Task: estimate the ωB97M-V//ωB97X-D3(BJ) result for gaseous GaH(NMe2)2 (name: bis(dimethylamido)hydridogallium) (remark: the ion is at best metastable).
Answer: Ga(4p) character of the attached electron's orbital at the anion's equilibrium geometry 56 %, Ga(4s) character of the attached electron's orbital at the anion's equilibrium geometry 17 %, N(2p) character of the attached electron's orbital at the anion's equilibrium geometry 12 %, H(1s) character of the attached electron's orbital at the anion's equilibrium geometry 9 %, fraction of the relaxed anion's excess-electron orbital outside the occupied free-atom shells 4 % and r_rms (added-electron orbital, anion at its optimized geometry) 2.2 angstrom

Task: estimate the ωB97M-V//ωB97X-D3(BJ) result for gaseous GaMe(NEt2) (name: (diethylamido)(methyl)gallium).
Answer: Ga(4p) character of the attached electron's orbital at the anion's equilibrium geometry 36 %, Ga(4s) character of the attached electron's orbital at the anion's equilibrium geometry 33 %, C(2p) character of the attached electron's orbital at the anion's equilibrium geometry 16 %, fraction of the relaxed anion's excess-electron orbital outside the occupied free-atom shells 5 % and r_rms (added-electron orbital, anion at its optimized geometry) 2.1 angstrom

Q: What does ωB97M-V//ωB97X-D3(BJ) give for gaseous GaMe(CF3) (name: methyl(trifluoromethyl)gallium)?
A: The Ga(4p) character of the attached electron's orbital at the anion's equilibrium geometry is 35 %, the Ga(4s) character of the attached electron's orbital at the anion's equilibrium geometry is 33 %, the C(2p) character of the attached electron's orbital at the anion's equilibrium geometry is 16 %, the C(2s) character of the attached electron's orbital at the anion's equilibrium geometry is 5 %, the fraction of the relaxed anion's excess-electron orbital outside the occupied free-atom shells is 6 % and the r_rms (added-electron orbital, anion at its optimized geometry) is 2.0 angstrom.

Q: What does ωB97M-V//ωB97X-D3(BJ) give for gaseous GaI (name: gallium monoiodide)?
A: The Ga(4p) character of the attached electron's orbital at the anion's equilibrium geometry is 91 %, the I(5p) character of the attached electron's orbital at the anion's equilibrium geometry is 6 % and the r_rms (added-electron orbital, anion at its optimized geometry) is 2.5 angstrom.

Q: What does ωB97M-V//ωB97X-D3(BJ) give for gaseous GaMe2(iPr) (name: isopropyldimethylgallium) (remark: the ion is at best metastable)?
A: The Ga(4p) character of the attached electron's orbital at the anion's equilibrium geometry is 54 %, the Ga(4s) character of the attached electron's orbital at the anion's equilibrium geometry is 14 %, the H(1s) character of the attached electron's orbital at the anion's equilibrium geometry is 9 %, the C(2p) character of the attached electron's orbital at the anion's equilibrium geometry is 8 %, the fraction of the relaxed anion's excess-electron orbital outside the occupied free-atom shells is 12 % and the r_rms (added-electron orbital, anion at its optimized geometry) is 2.4 angstrom.

Q: What does ωB97M-V//ωB97X-D3(BJ) give for gaseous GaMe2(SMe) (name: (methanethiolato)dimethylgallium)?
A: The Ga(4p) character of the attached electron's orbital at the anion's equilibrium geometry is 44 %, the Ga(4s) character of the attached electron's orbital at the anion's equilibrium geometry is 19 %, the S(3p) character of the attached electron's orbital at the anion's equilibrium geometry is 9 %, the C(2p) character of the attached electron's orbital at the anion's equilibrium geometry is 8 %, the H(1s) character of the attached electron's orbital at the anion's equilibrium geometry is 6 % and the fraction of the relaxed anion's excess-electron orbital outside the occupied free-atom shells is 11 %.

Q: What does ωB97M-V//ωB97X-D3(BJ) give for gaseous Ga(PH3) (name: (phosphine)gallium)?
A: The Ga(4p) character of the attached electron's orbital at the anion's equilibrium geometry is 83 %, the H(1s) character of the attached electron's orbital at the anion's equilibrium geometry is 8 %, the P(3p) character of the attached electron's orbital at the anion's equilibrium geometry is 6 % and the r_rms (added-electron orbital, anion at its optimized geometry) is 2.5 angstrom.

Task: estimate the ωB97M-V//ωB97X-D3(BJ) result for gaseous GaHBr2 (name: dibromohydridogallium).
Answer: Ga(4p) character of the attached electron's orbital at the anion's equilibrium geometry 36 %, Ga(4s) character of the attached electron's orbital at the anion's equilibrium geometry 25 %, Br(4p) character of the attached electron's orbital at the anion's equilibrium geometry 22 %, H(1s) character of the attached electron's orbital at the anion's equilibrium geometry 9 %, fraction of the relaxed anion's excess-electron orbital outside the occupied free-atom shells 7 % and r_rms (added-electron orbital, anion at its optimized geometry) 2.1 angstrom

Task: estimate the ωB97M-V//ωB97X-D3(BJ) result for gaseous Ga(CH2SiMe3)Cl2 (name: dichloro(trimethylsilylmethyl)gallium).
Answer: Ga(4p) character of the attached electron's orbital at the anion's equilibrium geometry 35 %, Ga(4s) character of the attached electron's orbital at the anion's equilibrium geometry 27 %, Cl(3p) character of the attached electron's orbital at the anion's equilibrium geometry 16 %, C(2p) character of the attached electron's orbital at the anion's equilibrium geometry 10 %, fraction of the relaxed anion's excess-electron orbital outside the occupied free-atom shells 6 % and r_rms (added-electron orbital, anion at its optimized geometry) 2.1 angstrom

Task: estimate the ωB97M-V//ωB97X-D3(BJ) result for gaseous GaPhCl2 (name: dichloro(phenyl)gallium).
Answer: Ga(4p) character of the attached electron's orbital at the anion's equilibrium geometry 32 %, Ga(4s) character of the attached electron's orbital at the anion's equilibrium geometry 28 %, Cl(3p) character of the attached electron's orbital at the anion's equilibrium geometry 17 %, C(2p) character of the attached electron's orbital at the anion's equilibrium geometry 11 %, fraction of the relaxed anion's excess-electron orbital outside the occupied free-atom shells 8 % and r_rms (added-electron orbital, anion at its optimized geometry) 2.1 angstrom

Task: estimate the ωB97M-V//ωB97X-D3(BJ) result for gaseous GaMe(SiMe3) (name: methyl(trimethylsilyl)gallium).
Answer: Ga(4p) character of the attached electron's orbital at the anion's equilibrium geometry 45 %, Ga(4s) character of the attached electron's orbital at the anion's equilibrium geometry 23 %, Si(3p) character of the attached electron's orbital at the anion's equilibrium geometry 9 %, C(2p) character of the attached electron's orbital at the anion's equilibrium geometry 8 %, H(1s) character of the attached electron's orbital at the anion's equilibrium geometry 4 % and fraction of the relaxed anion's excess-electron orbital outside the occupied free-atom shells 5 %

Task: estimate the ωB97M-V//ωB97X-D3(BJ) result for gaseous GaMe2(OiPr) (name: isopropoxodimethylgallium).
Answer: Ga(4p) character of the attached electron's orbital at the anion's equilibrium geometry 45 %, Ga(4s) character of the attached electron's orbital at the anion's equilibrium geometry 19 %, C(2p) character of the attached electron's orbital at the anion's equilibrium geometry 9 %, H(1s) character of the attached electron's orbital at the anion's equilibrium geometry 7 %, O(2p) character of the attached electron's orbital at the anion's equilibrium geometry 5 % and C(2s) character of the attached electron's orbital at the anion's equilibrium geometry 4 %

Q: What does ωB97M-V//ωB97X-D3(BJ) give for gaseous GaH2(NMe2) (name: (dimethylamido)dihydridogallium) (remark: the ion is at best metastable)?
A: The Ga(4p) character of the attached electron's orbital at the anion's equilibrium geometry is 65 %, the Ga(4s) character of the attached electron's orbital at the anion's equilibrium geometry is 12 %, the N(2p) character of the attached electron's orbital at the anion's equilibrium geometry is 9 %, the H(1s) character of the attached electron's orbital at the anion's equilibrium geometry is 8 %, the fraction of the relaxed anion's excess-electron orbital outside the occupied free-atom shells is 5 % and the r_rms (added-electron orbital, anion at its optimized geometry) is 2.3 angstrom.

Task: estimate the ωB97M-V//ωB97X-D3(BJ) result for gaseous GaMe2(NHtBu) (name: (tert-butylamido)dimethylgallium) (remark: the ion is at best metastable).
Answer: Ga(4p) character of the attached electron's orbital at the anion's equilibrium geometry 42 %, Ga(4s) character of the attached electron's orbital at the anion's equilibrium geometry 16 %, N(2p) character of the attached electron's orbital at the anion's equilibrium geometry 8 %, C(2p) character of the attached electron's orbital at the anion's equilibrium geometry 7 %, H(1s) character of the attached electron's orbital at the anion's equilibrium geometry 7 % and C(2s) character of the attached electron's orbital at the anion's equilibrium geometry 4 %

Task: estimate the ωB97M-V//ωB97X-D3(BJ) result for gaseous GaH(NH2)2 (name: diamidohydridogallium) (remark: the ion is at best metastable).
Answer: Ga(4p) character of the attached electron's orbital at the anion's equilibrium geometry 46 %, N(2p) character of the attached electron's orbital at the anion's equilibrium geometry 17 %, Ga(4s) character of the attached electron's orbital at the anion's equilibrium geometry 17 %, H(1s) character of the attached electron's orbital at the anion's equilibrium geometry 6 %, fraction of the relaxed anion's excess-electron orbital outside the occupied free-atom shells 14 % and r_rms (added-electron orbital, anion at its optimized geometry) 2.4 angstrom

Task: estimate the ωB97M-V//ωB97X-D3(BJ) result for gaseous GaMeEt (name: ethyl(methyl)gallium).
Answer: Ga(4p) character of the attached electron's orbital at the anion's equilibrium geometry 36 %, Ga(4s) character of the attached electron's orbital at the anion's equilibrium geometry 28 %, C(2p) character of the attached electron's orbital at the anion's equilibrium geometry 17 %, H(1s) character of the attached electron's orbital at the anion's equilibrium geometry 6 %, C(2s) character of the attached electron's orbital at the anion's equilibrium geometry 4 % and fraction of the relaxed anion's excess-electron orbital outside the occupied free-atom shells 8 %

Q: What does ωB97M-V//ωB97X-D3(BJ) give for gaseous GaMe2(SiCl3) (name: dimethyl(trichlorosilyl)gallium)?
A: The Ga(4p) character of the attached electron's orbital at the anion's equilibrium geometry is 52 %, the Ga(4s) character of the attached electron's orbital at the anion's equilibrium geometry is 14 %, the C(2p) character of the attached electron's orbital at the anion's equilibrium geometry is 6 %, the H(1s) character of the attached electron's orbital at the anion's equilibrium geometry is 5 %, the Cl(3p) character of the attached electron's orbital at the anion's equilibrium geometry is 5 % and the Si(3p) character of the attached electron's orbital at the anion's equilibrium geometry is 4 %.

Task: estimate the ωB97M-V//ωB97X-D3(BJ) result for gaseous GaMePh (name: methyl(phenyl)gallium).
Answer: Ga(4p) character of the attached electron's orbital at the anion's equilibrium geometry 38 %, Ga(4s) character of the attached electron's orbital at the anion's equilibrium geometry 31 %, C(2p) character of the attached electron's orbital at the anion's equilibrium geometry 16 %, C(2s) character of the attached electron's orbital at the anion's equilibrium geometry 5 %, H(1s) character of the attached electron's orbital at the anion's equilibrium geometry 4 % and fraction of the relaxed anion's excess-electron orbital outside the occupied free-atom shells 6 %

Task: estimate the ωB97M-V//ωB97X-D3(BJ) result for gaseous GaHEt (name: ethylhydridogallium).
Answer: Ga(4p) character of the attached electron's orbital at the anion's equilibrium geometry 46 %, Ga(4s) character of the attached electron's orbital at the anion's equilibrium geometry 26 %, C(2p) character of the attached electron's orbital at the anion's equilibrium geometry 11 %, H(1s) character of the attached electron's orbital at the anion's equilibrium geometry 10 %, fraction of the relaxed anion's excess-electron orbital outside the occupied free-atom shells 4 % and r_rms (added-electron orbital, anion at its optimized geometry) 2.1 angstrom